Crystal & Space group & System & Theory & Remark & Result & measured \\
\hline
V2Na2MgBaO8 & P-3, trigonal & - & DFT (PBEsol) & - & minimum optical phonon frequency ω_min at the Γ point (imaginary modes negative) 50.46 cm^-1; average electronic part of the relative permittivity 3.494; static refractive index n(0) averaged over directions 1.869; birefringence Δn (n_e − n_o) -0.035 & - \\
In3Fe & P42/mnm, tetragonal & in the unit cell of RuIn3 & DFT (r2SCAN) & - & minimum optical phonon frequency ω_min at the Γ point (imaginary modes negative) 31.80 cm^-1 & - \\
LaYPd2 & Fm-3m & - & PET-OMat-S (machine-learned potential) & - & minimum optical phonon frequency ω_min at the Γ point (imaginary modes negative) 40.52 cm^-1 & - \\
TiCuAl & Imma & - & EAM (force field) & - & minimum optical phonon frequency ω_min at the Γ point (imaginary modes negative) -35.35 cm^-1 & - \\
Ba2SeH2 & P-3m1, trigonal & - & BEEF-vdW & - & minimum optical phonon frequency ω_min at the Γ point (imaginary modes negative) 66.83 cm^-1 & - \\
Al5CoLa & P4/mmm, tetragonal & external pressure of 6 GPa & MACE-MPA-0 (machine-learned potential) & - & minimum optical phonon frequency ω_min at the Γ point (imaginary modes negative) 132.8 cm^-1 & - \\
MgCa5S6 & C2/m, monoclinic & - & SevenNet-0 (machine-learned potential) & - & minimum optical phonon frequency ω_min at the Γ point (imaginary modes negative) 104.4 cm^-1 & - \\
Au2InSb & R-3m, rhombohedral & +2.4% uniaxial strain parallel to [1-100] & hybrid DFT (HSE06) & - & minimum optical phonon frequency ω_min at the Γ point (imaginary modes negative) 73.68 cm^-1 & - \\
NaScBa2O4 & P4/mmm, tetragonal & - & MACE-MPA-0 (machine-learned potential) & - & minimum optical phonon frequency ω_min at the Γ point (imaginary modes negative) 63.07 cm^-1 & - \\
PdRhMg4 & P4/mmm, tetragonal & - & DFT (r2SCAN) & - & minimum optical phonon frequency ω_min at the Γ point (imaginary modes negative) 63.99 cm^-1 & - \\
Cd4SeTe3 & Pm, monoclinic & -1.5% biaxial strain in (001), no Poisson relaxation & bond-order (force field) & - & minimum optical phonon frequency ω_min at the Γ point (imaginary modes negative) 42.45 cm^-1 & - \\
α-Ti & P63/mmc & -1.2% biaxial strain in the (10-10) plane & EAM (force field) & - & minimum optical phonon frequency ω_min at the Γ point (imaginary modes negative) 143.5 cm^-1 & - \\
BiSbSTeSe & Cm, monoclinic & +2% biaxial strain in (100), no Poisson relaxation & PET-OMat-S+D3(BJ) (machine-learned potential) & - & minimum optical phonon frequency ω_min at the Γ point (imaginary modes negative) 37.30 cm^-1 & - \\
MgBaSbF & P4/nmm, tetragonal & - & DFT (PBEsol) & - & minimum optical phonon frequency ω_min at the Γ point (imaginary modes negative) 65.71 cm^-1; directionally averaged lattice thermal conductivity κ_L at 300 K 3.432 W/mK; κ_ph(300 K) perpendicular to the c axis 3.894 W/mK; κ_l,avg (300 K, no isotope scattering) 3.499 W/mK & - \\
CaSrF4 & I41/amd, tetragonal & - & PET-MAD-S 1.6 (machine-learned potential) & - & minimum optical phonon frequency ω_min at the Γ point (imaginary modes negative) 124.7 cm^-1 & - \\
NbRh2 & Fd-3m & - & DFT (r2SCAN) & - & minimum optical phonon frequency ω_min at the Γ point (imaginary modes negative) -124.8 cm^-1 & - \\
B1 zinc oxide & - & -1.5% uniaxial strain parallel to [111] & PBEsol+D4 & - & minimum optical phonon frequency ω_min at the Γ point (imaginary modes negative) 243.7 cm^-1; average electronic part of the relative permittivity 5.377; static refractive index n(0) averaged over directions 2.319; birefringence Δn (n_e − n_o) -0.014 & unstrained ZnO (hexagonal, P63mc): size of the birefringence = 0.016 (at 589 nm); unstrained ZnO (wurtzite, P63mc): electronic permittivity = 3.7 (298 K); unstrained ZnO (zincite, P63mc): refractive index = 2 \\
LuNa3F6 & R3, rhombohedral & - & PET-MAD-S 1.6+D3(BJ) (machine-learned potential) & - & minimum optical phonon frequency ω_min at the Γ point (imaginary modes negative) 138.1 cm^-1 & - \\
Pb3P4 & P-43m, cubic & - & DFT-LDA & - & minimum optical phonon frequency ω_min at the Γ point (imaginary modes negative) 55.80 cm^-1 & - \\
Zn5S4Te & I-4, tetragonal & - & PET-OMat-S+D3(BJ) (machine-learned potential) & - & minimum optical phonon frequency ω_min at the Γ point (imaginary modes negative) 77.22 cm^-1; directionally averaged lattice thermal conductivity κ_L at 300 K 15.27 W/mK; κ_ph(300 K) perpendicular to the c axis 15.94 W/mK; c-axis lattice thermal conductivity at 300 K 13.93 W/mK; κ_l,avg (300 K, no isotope scattering) 16.59 W/mK & - \\
FrPtH & Cmcm & - & hybrid DFT (HSE06) & - & minimum optical phonon frequency ω_min at the Γ point (imaginary modes negative) 22.62 cm^-1 & - \\
SrRhCl6 & R-3m & - & DFT (r2SCAN) & doubtful: it relaxed to a cell whose proportions differ from the given one's by over 8% & minimum optical phonon frequency ω_min at the Γ point (imaginary modes negative) -43.99 cm^-1 & - \\
zirconium trisulfide & P21/m, monoclinic & -1.5% uniaxial strain parallel to [010] & HSE06+D3(BJ) & - & minimum optical phonon frequency ω_min at the Γ point (imaginary modes negative) 86.97 cm^-1 & - \\
Tl2ICl & Amm2, orthorhombic & - & DFT-LDA & - & minimum optical phonon frequency ω_min at the Γ point (imaginary modes negative) 17.70 cm^-1 & - \\